CsBi$_2$Br$_7$ in P-1, No. 2
functional: r2SCAN+rVV10
density: 5.15 g/cm³
energy above competing phases: 0 meV/atom
cohesive energy: 2.72 eV/atom

Tl$_2$HgBr$_4$ in Pbam, No. 55
functional: r2SCAN+rVV10
density: 6.70 g/cm³
energy above competing phases: 32 meV/atom
cohesive energy: 2.39 eV/atom

CsRbBr6 in R-3m
functional: DFT (r2SCAN)
density: 3.94 g/cm³
energy above competing phases: 26 meV/atom
cohesive energy: 2.23 eV/atom

TiGeTe6 in C2/m
functional: r2SCAN+D4
density: 6.10 g/cm³
energy above competing phases: -11 meV/atom
experiment: TiGeTe6 (monoclinic): density 6.39 g/cm³ (single crystal, 113 K, X-ray density)

La$_3$Ge$_2$Br$_3$ in P2$_1$/m, No. 11, non-spin-polarized
functional: r2SCAN+rVV10
density: 5.49 g/cm³
cohesive energy: 4.76 eV/atom
states at Fermi level: 0.317 per eV per atom

Hf$_2$CS MAX phase
functional: DFT (r2SCAN)
density: 11.20 g/cm³
energy above competing phases: -45 meV/atom
cohesive energy: 7.31 eV/atom
states at Fermi level: 0.14 per eV per atom

Cs2NaAlP2 in Ibam
functional: rev-vdW-DF2
density: 3.66 g/cm³
energy above competing phases: -78 meV/atom

Rb$_2$TiO$_3$ in Cmcm, No. 63
functional: DFT (r2SCAN)
density: 3.52 g/cm³
energy above competing phases: 25 meV/atom
cohesive energy: 5.05 eV/atom

Ag$_3$TiS$_4$ in P-43m, No. 215
functional: DFT (PBEsol)
density: 4.00 g/cm³
states at Fermi level: 0.55 per eV per atom

Na$_2$SnF$_6$ in P4$_2$/mnm, No. 136
functional: r2SCAN+rVV10
density: 3.69 g/cm³
energy above competing phases: -61 meV/atom
cohesive energy: 4.20 eV/atom
experiment: Na2SnF6 (tetragonal): density 3.64 g/cm³

Li$_2$BaMg$_2$Si$_2$ in R-3m, No. 166
functional: r2SCAN+rVV10
density: 2.72 g/cm³
energy above competing phases: -5 meV/atom
cohesive energy: 3.05 eV/atom
states at Fermi level: 0.07 per eV per atom

NaPd$_2$Zn$_3$ in P6/mmm, No. 191
functional: DFT (r2SCAN)
density: 7.01 g/cm³
energy above competing phases: 17 meV/atom
cohesive energy: 2.69 eV/atom
states at Fermi level: 0.22 per eV per atom